1. NpAsS (P4/nmm), neutral arsenic self-interstitial (Asᵢ), supercell of 24 atoms: GGA-PBEsol displacement d_max of the most displaced host atom 1.860 Å
2. YGe (C2/c), neutral interstitial carbon atom (Cᵢ), supercell of 32 atoms: r²SCAN displacement d_max of the most displaced host atom 0.241 Å
3. V₆Ge₂P (P31m), neutral interstitial oxygen atom (Oᵢ), supercell of 27 atoms: r²SCAN displacement d_max of the most displaced host atom 0.249 Å
4. HfTiCo2Cu2Al2 (P-4m2), neutral Al-on-Cu antisite, 32-atom cell: r²SCAN displacement d_max of the most displaced host atom 0.062 Å
5. Ti2MnTe6 (P-3m1), neutral Mn interstitial, 36-atom cell: rVV10 displacement d_max of the most displaced host atom 0.074 Å
6. Zr₆RhAs₂ (P31m), neutral zirconium vacancy (VZr) (14-fold site), supercell of 27 atoms: r²SCAN displacement d_max of the most displaced host atom 0.249 Å
7. Sc4P3Te (P63/mmc), neutral Te interstitial, 48-atom cell: r²SCAN displacement d_max of the most displaced host atom 2.528 Å
8. Ba₃SrPt₃ (R-3), neutral strontium self-interstitial (Srᵢ), supercell of 28 atoms: r²SCAN displacement d_max of the most displaced host atom 0.380 Å
9. GaAlBN₃ (Cmc2₁), neutral nitrogen self-interstitial (Nᵢ), supercell of 24 atoms: HSE displacement d_max of the most displaced host atom 0.670 Å
10. ordered In₀.₇₅Ga₀.₂₅Te (Pmmm), neutral tellurium self-interstitial (Teᵢ), supercell of 32 atoms: GGA-PBEsol displacement d_max of the most displaced host atom 0.745 Å
11. Ti₂WNi (P4/mmm), neutral tungsten vacancy (VW), supercell of 32 atoms: r²SCAN displacement d_max of the most displaced host atom 0.097 Å
12. In₆N₄PAs (P3m1), neutral indium vacancy (VIn) (site 3 of 6), supercell of 36 atoms: r²SCAN displacement d_max of the most displaced host atom 0.572 Å